| crystal | symmetry | method | magnetic moment per atom [μB/atom] |
|---|---|---|---|
| ordered ScSe0.5S0.5 | R3m, rhombohedral | DFT (r2SCAN) | 0.00 |
| TcC | Pm-3m, cubic | DFT (r2SCAN) | 0.00 |
| AgCdSbSe4 | I-4 | r2SCAN+rVV10 | 0.00 |
| ScTiW2C4 | P-3m1, trigonal | DFT (r2SCAN) | 0.00 |